Calculated properties

monoclinic Cs2F2H4Si (#12)
functional: r2SCAN
cell volume per atom: 16.7 A^3/atom

Ti6TaIn5 (Cmmm)
functional: r2SCAN
cell volume per atom: 19.0 A^3/atom

orthorhombic BLiS3 (#62)
functional: r2SCAN
cell volume per atom: 16.1 A^3/atom

RbPbO2 (P-1)
functional: r2SCAN
cell volume per atom: 19.7 A^3/atom

monoclinic Au2BiGa (#12)
functional: r2SCAN
cell volume per atom: 21.7 A^3/atom

Pu2HCl8 (P-1)
functional: r2SCAN+U
cell volume per atom: 27.4 A^3/atom

tetragonal GaIn4Sr5 (#123)
functional: r2SCAN
cell volume per atom: 32.5 A^3/atom

MgIn5Sn (P4/mmm)
functional: r2SCAN
cell volume per atom: 26.5 A^3/atom